When Al–P oxidation by Br2(aq) in AlP modeled as the AlCl2(H2O)-PH2 cluster (3 additional explicit water molecules, 1 M etchant, stepwise oxidation) is calculated with PBE0-D3(BJ)/SMD//B3LYP-D4 (remark: this method missed its lab check; rough, as its top isn't a saddle; the metal has fewer neighbors than in many solids, so may react far more easily than its film; the metal may hold too few waters; ωB97M-V's barriers on metals are below measured ones), the largest free energy barrier at 25 °C measured from the reactants or any preceding minimum is 8.6 kJ mol⁻¹ and the log10(k_Eyring/s⁻¹) per bond at 25 °C with 1 mol/L etchant is 11.3.

We ran ωB97M-V/C-PCM//B3LYP-D4 on Si–Ge oxidation by H2O2(aq) in SiGe modeled as the Si(OH)3-Ge(SiH3)3 cluster (3 additional explicit water molecules, 1 M etchant, stepwise oxidation) (remark: this method missed its lab check; ωB97M-V's barriers for Ge and SiGe are far above those from measured etch rates) and found that its largest free energy barrier at 25 °C measured from the reactants or any preceding minimum is 86.7 kJ mol⁻¹ and its log10(k_Eyring/s⁻¹) per bond at 25 °C with 1 mol/L etchant is -2.4.

We ran ωB97M-V/C-PCM//B3LYP-D4 on the aqueous oxidation of the Si-Ge bond of SiF3-Ge(SiH3)3 (a cluster model of SiGe) by HO2⁻ (3 further explicit waters, etchant at 1 mol/L, an alternative to the lowest path found, multistep oxidation) (remark: this method missed its lab check; ωB97M-V's barriers for Ge and SiGe are far above those from measured etch rates) and found that its largest free energy barrier at 25 °C measured from the reactants or any preceding minimum is 38.9 kJ mol⁻¹.

When the Ge wet-etch step modeled by Ge-Ge cleavage of the Ge(OH)F2-GeH3 cluster with F⁻(aq) (3 added explicit waters, c(etchant) = 1 mol/L, along the associative path) is calculated with LC-ωPBE-D3(BJ)/SMD//B3LYP-D4 (remark: this method missed its lab check; B3LYP-D4 and ωB97M-V disagree, so the saddle may be misplaced; ωB97M-V's barriers for Ge and SiGe are far above those from measured etch rates), the largest free energy barrier at 25 °C measured from the reactants or any preceding minimum is 161.1 kJ mol⁻¹ and the log10(k_Eyring/s⁻¹) per bond at 25 °C with 1 mol/L etchant is -15.4.

We ran r2SCAN-D4/SMD//B3LYP-D4 on the hydrolysis of the Si–O bond of Si(OH)3-OH in aqueous solution (associative reaction in pure water with 6 more waters included explicitly, alternative to the lowest route found) (remark: this method missed its lab check) and found that its largest free energy barrier at 25 °C measured from the reactants or any preceding minimum is 66.7 kJ mol⁻¹.

When the aqueous cleavage of the Si-O bond of Si(OH)3-OSi(NH2)3 (a cluster model of silicon oxynitride) by HF with H3O⁺ (3 further explicit waters, etchant at 1 mol/L, its parts already together, associative path) is calculated with ωB97M-V/SMD//B3LYP-D4 (remark: this method missed its lab check), the largest free energy barrier at 25 °C measured from the reactants or any preceding minimum is 29.8 kJ mol⁻¹ and the base-10 logarithm of the per-bond Eyring rate in s⁻¹ at 25 °C and a pre-associated etchant concentration of 1 mol L⁻¹ is 7.6.

We ran PBE0-D3(BJ)/SMD//B3LYP-D4 on the aqueous oxidation of the Si-Ge bond of SiF3-Ge(GeH3)3 (a cluster model of SiGe) by HO2⁻ (3 further explicit waters, etchant at 1 mol/L, multistep oxidation) (remark: this method missed its lab check; another path, with a much lower barrier, may be taken instead; ωB97M-V's barriers for Ge and SiGe are far above those from measured etch rates) and found that its largest free energy barrier at 25 °C measured from the reactants or any preceding minimum is 28.4 kJ mol⁻¹ and its log10(k_Eyring/s⁻¹) per bond at 25 °C with 1 mol/L etchant is 7.8.

We ran PBE0-D3(BJ)/SMD//B3LYP-D4 on the reaction of GeH2(OH)–SiH3 (model compound for SiGe) with HF and the H3O⁺ ion that cleaves the Ge–Si linkage in water (reactants plus 3 explicit H2O, preformed etchant complex conc. 1 M, associative mechanism, alt. to lowest path found) (remark: this method missed its lab check; ωB97M-V's barriers for Ge and SiGe are far above those from measured etch rates) and found that its largest free energy barrier at 25 °C measured from the reactants or any preceding minimum is 176.1 kJ mol⁻¹.

We ran r2SCAN-D4/SMD//B3LYP-D4 on Ge–H oxidation in GeH2(SiH3)–H (SiGe model cluster) by ClO⁻(aq) (3 additional explicit water molecules, 1 M etchant, single-step oxidation) (remark: this method missed its lab check; B3LYP-D4 and ωB97M-V disagree, so the saddle may be misplaced; only the oxidant's O transfer was searched, and its Cl transfer may be much faster; ωB97M-V's barriers for Ge and SiGe are far above those from measured etch rates) and found that its largest free energy barrier at 25 °C measured from the reactants or any preceding minimum is 77.5 kJ mol⁻¹ and its log10(k_Eyring/s⁻¹) per bond at 25 °C with 1 mol/L etchant is -0.8.

We ran PBE0-D3(BJ)/SMD//B3LYP-D4 on the aqueous Si-H bond oxidation of SiF3-H by H2O2 (with NH3) (+3 explicit H2O, [etchant] = 1 mol/L, preassociated, alternative to the lowest path, stepwise oxidation) (remark: this method missed its lab check; rough, as a constrained structure stands in for a saddle) and found that its largest free energy barrier at 25 °C measured from the reactants or any preceding minimum is 63.5 kJ mol⁻¹.

When the aqueous oxidation of the Si-Si bond of SiF3-SiH2BH3⁻ (a cluster model of boron-doped silicon) by H2O2 (3 additional explicit water molecules, 1 M etchant, stepwise oxidation) is calculated with LC-ωPBE-D3(BJ)/SMD//B3LYP-D4 (remark: this method missed its lab check), the largest free energy barrier at 25 °C measured from the reactants or any preceding minimum is 107.5 kJ mol⁻¹ and the log10(k_Eyring/s⁻¹) per bond at 25 °C with 1 mol/L etchant is -6.0.

When the aqueous cleavage of the Si-O bond of Si(CH3)(OH)2-OSiH3 (a cluster model of a low-k organosilicate) by acetic acid (3 added explicit waters, c(etchant) = 1 mol/L, along the associative path) is calculated with ωB97M-V/C-PCM//B3LYP-D4 (remark: this method missed its lab check), the largest free energy barrier at 25 °C measured from the reactants or any preceding minimum is 84.7 kJ mol⁻¹ and the log10(k_Eyring/s⁻¹) per bond at 25 °C with 1 mol/L etchant is -2.0.